According to DFT-LDA, Ti4S3Se3Te2 (Pm) (on the lattice of Mo4S3Se3Te2) (remark: doubtful) has an average DOS within approximately ±0.4 eV of the Fermi level of 0.658 states/eV per atom. At the DFT (r2SCAN) level, Al₆MoO₁₂ (R3̄) (+3.38% shear strain between [11-20] and [1-100]) shows an average nearest-neighbor distance of 1.863 Å, a shortest O–X distance (X in the first shell) of 1.820 Å and a longest O–X distance (X = first-shell neighbor) of 2.040 Å. At the DFT-LDA level, rock-salt TiC shows an average DOS within approximately ±0.2 eV of the Fermi level of 0.149 states/eV per atom. According to MACE-MPA-0 (machine-learned potential), CoNiCu (C2) (-3% biaxial strain in the (010) plane) has a V/N of 10.9 Å³/atom. At the TPSS level, TiMo (R3̄m) shows a computed band gap of 0.00 eV. At the PBE+U level, KCoVO4 (Pnma) shows a total magnetic moment per atom of 0.00 Bohr magnetons per atom. At the DFT-LDA level, Ru₇Co (Amm2) (-0.5% uniaxial strain along [001]) shows an average DOS within approximately ±0.2 eV of the Fermi level of 0.941 states/eV per atom. At the PET-OMat-S+D3(BJ) (machine-learned potential) level, In₂SeS (R3m) shows an enthalpy of formation of -0.54 eV/atom.